Calculated properties

r2SCAN+rVV10 gives K₂AgGeBr₆ (space group P2₁/c, monoclinic) an average Bader volume per K atom of 22.2 Å³, an average Bader volume per Ag atom of 18.4 Å³, an average Bader volume per Ge atom of 14.6 Å³ and an average Bader volume per Br atom of 36.1 Å³.